Calculated properties

KSrP (P4/nmm) by DFT (PBEsol) => extinction coefficient at 193 nm 0.932
CaZrO3 (Amm2) by r2SCAN meta-GGA => extinction coefficient at 193 nm 1.250
Au6InSn (P-6m2) by DFT (PBEsol) => extinction coefficient at 193 nm 1.747
WRuCu (I4mm) by DFT (PBEsol) (remark: doubtful: two programs disagree under PBEsol) => extinction coefficient at 193 nm 2.650
Cs4Li2PBi (Amm2) by DFT (PBEsol) => extinction coefficient at 193 nm 0.869
MgLi2SiTe4 (I-42m) by DFT (PBEsol) => extinction coefficient at 193 nm 2.356
monoclinic InTaO4, biaxially strained by +2% in the (010) plane by DFT (PBEsol) (remark: doubtful: two programs disagree under PBEsol) => extinction coefficient at 193 nm 1.534
CaGe3Te4 (Pm) by DFT (PBEsol) => extinction coefficient at 193 nm 2.029
Zn8SeTe7 (Pmm2), +3.6% shear strain between [100] and [001] by HSE06 hybrid DFT (remark: doubtful) => extinction coefficient at 193 nm 2.234
LaNa3S3 (R-3) by DFT (PBEsol) => extinction coefficient at 193 nm 1.440
Ir2HgGa (P4_2/mmc) by DFT (PBEsol) => extinction coefficient at 193 nm 2.297
Cd2ZnSe2Te (P3m1) by DFT (PBEsol) => extinction coefficient at 193 nm 2.119